Calculated properties

When the (110) facet of Y3Zn2Ga [P4/mmm] (5.0-Å-thick slab) is calculated with DFT-r2SCAN, the surface energy σ is 1.17 J/m^2.
We ran Stillinger-Weber (force field) on the (100) facet of HgZn2S2Te [Imm2] (8.0-Å-thick slab) and found that its surface energy σ is 0.79 J/m^2.
When the (100) facet of YRuZn2 [I4/mmm] (8.0-Å-thick slab) is calculated with PET-OMat-S (machine-learned potential), the surface energy σ is 1.15 J/m^2.
We ran r2SCAN-L on the (100) surface of HfNb2IrO8 [Cmmm] (10.2 Å film) (remark: doubtful: it includes the strain energy of another functional's geometry) and found that its surface energy σ is 1.72 J/m^2.
We ran DFT-PBEsol on the (100) facet of TlInSe [C2/m] (10.8-Å-thick slab) and found that its surface energy σ is 0.26 J/m^2.
When the (101) facet of Mg4AgGa5 [P4/mmm] (6.0-Å-thick slab) is calculated with DFT (LDA) (remark: doubtful: it includes the strain energy of another functional's geometry), the surface energy σ is 0.82 J/m^2.
We ran PBEsol+U on the (100) facet of Li4CuNCl2 [Immm] (9.0-Å-thick slab) (remark: doubtful: it includes the strain energy of another functional's geometry) and found that its surface energy σ is 0.88 J/m^2.
When the (001) facet of PtCu4 [I4/m] (7.4-Å-thick slab) is calculated with PET-OMAD-S (machine-learned potential), the surface energy σ is 1.87 J/m^2.
We ran MEAM (force field) on the (11-20) facet of Mn2Fe2Co [R3m] (3.6-Å-thick slab) and found that its surface energy σ is 1.98 J/m^2.
When the (11-20) surface of ScInN2 [P3m1] (8.9 Å film) is calculated with DFT-PBEsol, the surface energy σ is 1.54 J/m^2.
When the (110) surface of MgCN2 [I-42d] (15.8 Å film) is calculated with vdW-DF2 (remark: doubtful: it includes the strain energy of another functional's geometry), the surface energy σ is 0.61 J/m^2.
When the (11-20) facet of Ti3MoC4 [R-3m] (6.1-Å-thick slab) is calculated with DFT-HSE06 (remark: doubtful: it includes the strain energy of another functional's geometry), the surface energy σ is 3.54 J/m^2.
We ran DFT-PBEsol on the (10-10) facet of CrRu3 [P63/mmc] (11.5-Å-thick slab) and found that its surface energy σ is 2.87 J/m^2.
We ran vdW-DF-C09 on the (100) facet of Rh4Ni3Ge [I4/mmm] (9.5-Å-thick slab) (remark: doubtful: it includes the strain energy of another functional's geometry) and found that its surface energy σ is 2.62 J/m^2.
When the (110) facet of Cs2KCrBr6 [Fm-3m] (7.9-Å-thick slab) is calculated with DFT-HSE06, the surface energy σ is 0.14 J/m^2.
When the (100) facet of VAu [P21/m] (5.5-Å-thick slab) is calculated with HISS (remark: doubtful: it includes the strain energy of another functional's geometry), the surface energy σ is 1.34 J/m^2.
We ran DFT-HSE06 on the (11-20) surface of Al3BN2P2 [P3m1] (4.9 Å film) (remark: doubtful: it includes the strain energy of another functional's geometry) and found that its surface energy σ is 0.90 J/m^2.
We ran DFT-r2SCAN on the (100) surface of PdGaAl [I4mm] (6.7 Å film) and found that its surface energy σ is 1.16 J/m^2.
When the (001) facet of TiPd2 [I4/mmm] (4.3-Å-thick slab) is calculated with MACE-MPA-0 (machine-learned potential), the surface energy σ is 1.44 J/m^2.
We ran DFT-r2SCAN on the (110) facet of HoOH [F-43m] (3.7-Å-thick slab) and found that its surface energy σ is 0.97 J/m^2.
We ran DFT (LDA) on the (110) facet of Ta3Ru2Al [P4/mmm] (6.3-Å-thick slab) (remark: doubtful: it includes the strain energy of another functional's geometry) and found that its surface energy σ is 2.44 J/m^2.
When the (100) surface of Zr2PtSi2Ge [Pmn21] (8.1 Å film) is calculated with DFT-HSE06 (remark: doubtful: it includes the strain energy of another functional's geometry), the surface energy σ is 1.64 J/m^2.
We ran vdW-DF-C09 on the (001) facet of ScRhAs [Pnma] (15.0-Å-thick slab) (remark: doubtful: it includes the strain energy of another functional's geometry) and found that its surface energy σ is 2.11 J/m^2.
When the (11-20) facet of BaSn2Te3 [P-3m1] (9.2-Å-thick slab) is calculated with DFT-HSE06 (remark: doubtful: it includes the strain energy of another functional's geometry), the surface energy σ is 0.22 J/m^2.